{"compound": "Ca3Zn2Ge4", "space_group": "C2/m, No. 12", "system": "(010) face, 4.2 Å thick", "method": "r²SCAN", "calculated energy band gap [eV]": 0.0}
{"compound": "Cd2ZnS2Se", "space_group": "Cm, No. 8", "system": "neutral cadmium-on-zinc antisite defect (CdZn) (site 1 of 2), supercell of 24 atoms", "method": "r²SCAN", "calculated maximum bandgap in the neighbourhood of the Fermi energy [eV]": 1.366, "calculated electronic gap between occupied and empty levels [eV]": 1.366}
{"compound": "Cs2LaLuS4", "space_group": "P-3m1", "system": "neutral H interstitial, 32-atom cell, from the pure elements", "method": "BEEF-vdW", "remark": "doubtful: it includes the strain energy of another functional's geometry", "energy of formation [eV]": 1.9}
{"compound": "L21 GdAu2In", "system": "(110) face, 4.9 Å thick", "method": "MS-PBEl", "remark": "doubtful: it includes the strain energy of another functional's geometry", "surface energy per unit area [J m⁻²]": 0.9}